First-principles data

Task: estimate the PET-OMAD-S (machine-learned potential) result for TaPtSi2 (space group P4/mmm) (remark: without LO-TO splitting).
Answer: top zone-centre optical mode 347 1/cm

Q: What does r2SCAN+D3(BJ) give for rutile SnO2 (space group P4_2/mnm) (+2.4% biaxial strain in (110), no Poisson relaxation) (remark: without LO-TO splitting)?
A: The top zone-centre optical mode is 722 1/cm.
As measured, unstrained SnO2 (rutile, P42/mnm) has a highest zone-centre phonon of 782 cm⁻¹ (single crystal, B2g, Raman active).